First-principles data

* Al2Ge4Sr3 in C2/m, Tl incorporated on the Al sublattice, 1 in 6: WC (remark: doubtful: it includes the strain energy of another functional's geometry) ΔE_sub 0.9 eV
* Ag6BaSr2 in P6/mmm: DFT (PBEsol) electronic density of states near the Fermi level (within about 0.4 eV) 0.401 states/eV per atom